Computed values

## amorphous InGaZnO_x (In/Ga/Zn molar ratio 3/1/1), O atom (bonded to 1 In, 1 Ga and 1 Zn; 2.36 Å from the defect) at interstitial H (charge -1; as a hydroxyl; nearest metals Ga at 2.5 Å, In at 2.6 Å, In at 2.7 Å, Zn at 2.8 Å and In at 2.8 Å)
r2SCAN meta-GGA results
remark: not checked against measurements; a learned potential made the glass; it may ionize in a larger cell; metals trap two of the electrons, and in HSE06 such forms are almost never as stable as charge +1; without the cell's charged background, about 0.2 eV higher per unit of positive charge; with the core hole its sign may differ
O 1s binding energy shift without final-state effects, relative to the O average in the defect-free film: -0.06 eV
defect-induced initial-state shift in the O 1s binding energy of the same atom: -0.08 eV

## non-crystalline Ga-Zn oxide of metal composition Ga:Zn = 5:1, O atom (of a hydroxyl; neighbours Ga at 1.96 Å (which has 5 O), Ga at 1.97 Å (5 O); H at 0.974 Å; 0.97 Å from the defect) at interstitial H (charge -1; as a hydroxyl; nearest metals Ga at 2.4 Å, Ga at 2.5 Å, Ga at 2.5 Å, Ga at 2.7 Å and Ga at 2.9 Å)
r2SCAN meta-GGA results
remark: not checked against measurements; a learned potential made the glass; metals trap two of the electrons; includes a lasting rearrangement of the glass; without the cell's charged background, about 0.2 eV higher per unit of positive charge; with the core hole its sign may differ
O 1s binding energy shift without final-state effects, relative to the O average in the defect-free film: 0.41 eV
defect-induced initial-state shift in the O 1s binding energy of the same atom: 0.99 eV

## non-crystalline In-Zn oxide of metal composition In:Zn = 2:1, O atom (bonded to 3 In and 1 Zn; 3.42 Å from the defect) at interstitial H (charge -1; as a hydroxyl; nearest metals Zn at 2.2 Å, In at 2.3 Å, In at 2.4 Å, In at 2.6 Å and Zn at 2.7 Å)
r2SCAN meta-GGA results
remark: not checked against measurements; a learned potential made the glass; it may ionize in a larger cell; metals trap two of the electrons, and in HSE06 such forms are almost never as stable as charge +1; includes a lasting rearrangement of the glass; without the cell's charged background, about 0.2 eV higher per unit of positive charge; with the core hole its sign may differ
O 1s binding energy shift without final-state effects, relative to the O average in the defect-free film: -0.30 eV
defect-induced initial-state shift in the O 1s binding energy of the same atom: 0.07 eV

## non-crystalline Ga-Zn oxide of metal composition Ga:Zn = 1:1, O atom (bonded to 1 Ga and 3 Zn; 2.54 Å from the defect) at interstitial H (charge -1; as H on metal; nearest metals Zn at 1.6 Å, Ga at 1.8 Å, Zn at 2.4 Å, Ga at 3.0 Å and Zn at 3.1 Å)
r2SCAN meta-GGA results
remark: not checked against measurements; a learned potential made the glass; usually not the lowest form at this charge; without the cell's charged background, about 0.2 eV higher per unit of positive charge; with the core hole its sign may differ
O 1s binding energy shift without final-state effects, relative to the O average in the defect-free film: -0.18 eV
defect-induced initial-state shift in the O 1s binding energy of the same atom: -0.38 eV